LiCo(SeO4)2 (C2/m) by r2SCAN+U -> Curie Weiss temperature -29 K
C24H22I6S6 (P-1) by r2SCAN+rVV10 -> formation energy 0.01 eV/atom
C3H7ClFN (P2_1/c) by r2SCAN+rVV10 shifted to the HSE06 gap -> refractive index at 589 nm (along b) 1.62, refractive index at 589 nm (nearly perpendicular to the bc plane) 1.63, refractive index at 589 nm (at 5° from c) 1.66
C16H18N4Na2O12V2 (P-1) by r2SCAN+rVV10 -> hole mass (at 14° from b) 0.50 m_e, hole mass (at 24° from a) 9.3 m_e
NiPt3 (R-3m) by r2SCAN -> volume 14.4 Å³/atom
IrNb4S8 (P6_3/mmc) by r2SCAN -> wavelength (dip in reflectance) 720 nm, reflectance (dip in reflectance) 34 %
Ag2SnF6 (P2_1/c) by r2SCAN -> bulk modulus 19 GPa
Sr2H2IBr (P4mm) by r2SCAN + SOC -> valence spin splitting 0.00 meV, conduction spin splitting 0.00 meV
EuLu2F8 (C2/m) by r2SCAN -> nearest neighbours (Lu–F) 2.20 Å, nearest neighbours (Eu–F) 2.55 Å
C5H5NICl (P2_1/m) by r2SCAN+rVV10 -> energy above hull 253 meV/atom, cohesive energy 4.54 eV/atom, density 2.23 g/cm³, formation energy with spin-orbit coupling -0.095 eV/atom
NiP2O7 (P-1) by r2SCAN+U -> nearest neighbours (P–O) 1.52 Å, nearest neighbours (Ni–O) 1.84 Å
SbO2H5F6 (P-1) by r2SCAN+rVV10 -> mean Bader basin volume (Sb) 8.1 Å³, mean Bader basin volume (O) 17.2 Å³, mean Bader basin volume (H) 1.5 Å³, mean Bader basin volume (F) 15.2 Å³
Sc2Zr2O7 (C2/m) by r2SCAN shifted to the HSE06 gap -> onset of direct absorption at 1 per μm 6.10 eV, calculated onset above band gap 0.15 eV, onset of direct absorption at 10 per μm 6.30 eV, direct absorption at 589 nm 0.00 per μm, efficiency of an ideal solar cell 0.5 μm thick by direct absorption 0.0 %
Hf2RhIr (Cmcm) by r2SCAN -> states at the Fermi level 0.32 per eV per atom
FrAuNpTe3 (Cmcm) by r2SCAN+rVV10 -> mean electron effective mass 4.70 m_e
Nb14IrPt (Cmmm) by r2SCAN -> formation energy -0.21 eV/atom
LaAu2AlGe (P4/nmm) by r2SCAN -> elastic constant (C11) 174 GPa, elastic constant (C12) 52.3 GPa, elastic constant (C13) 84.7 GPa, elastic constant (C33) 148 GPa, elastic constant (C44) 53.8 GPa, elastic constant (C66) 38.0 GPa
RbPaN2 (R-3m) by r2SCAN -> calculated least direct gap 2.51 eV, calculated band gap with spin-orbit coupling 1.69 eV
Na4SrSi3O9 (R32) by HSE06 -> calculated band gap 6.05 eV
Ag7S2F2 (C2/m) by r2SCAN -> colour CIELAB (L*) 59, colour CIELAB (a*) -5, colour CIELAB (b*) -3, colour CIELAB (C*) 6
SrIrTeO6 (P-31c) by r2SCAN -> energy above hull 28 meV/atom, cohesive energy 4.73 eV/atom, density 6.51 g/cm³, formation energy with spin-orbit coupling -1.602 eV/atom
Ca3ZnIn3Ge2 (P-62m) by r2SCAN -> electrons per atom (filled shells, Ge 4s) 1.5, band centre from the Fermi level (filled shells, Ge 4s) -8.49 eV, electrons per atom (filled shells, Ge 4p) 3.5, band centre from the Fermi level (filled shells, Ge 4p) -2.42 eV
Pd2CuZn3 (P-3m1) by r2SCAN -> interband ε2 (0.5 eV) 120, interband ε2 (0.75 eV) 31, interband ε2 (1 eV) 12, interband ε2 (1.25 eV) 5.1, interband ε2 (1.5 eV) 2.8, interband ε2 (2 eV) 2.9
Ni2V4O9 (Cc) by r2SCAN+U -> mean electron effective mass 8.30 m_e